Computed values

1. FeCrNa₆Si₂C₂O₁₄ (space group No. 6): HSE06 (remark: not the ground state) net magnetic moment 0.3 μB/atom
2. EuRuC2 (space group Cmcm): PBE+U computed gap between filled and empty bands at the mesh's k-points, which can be wider than the band gap (0 if under 0.1 eV) 0.00 eV
3. ZnFeTi₄ (space group No. 123): r2SCAN-L (remark: doubtful: it includes the strain energy of another functional's geometry) formation energy -0.2 eV/atom
4. SnFe₅ (space group No. 164): PET-OMat-S (machine-learned potential) bulk modulus 122 GPa
5. Co₆WTa (space group No. 25), -2% (001) biaxial strain: PBEsol volume 11 Å³/atom
6. Mo₃SnSe₆Te₂ (space group No. 156), under 4.5 GPa pressure: LAK density of states within about 0.4 eV of the Fermi level 0.537 states/eV per atom
7. SbBS (space group No. 166), at the lattice parameters of SbBSe: mBEEF density of states within about 0.2 eV of the Fermi level 0.130 states/eV per atom
8. Ag₄CuCo₃ (space group No. 123): PBEsol volume 14 Å³/atom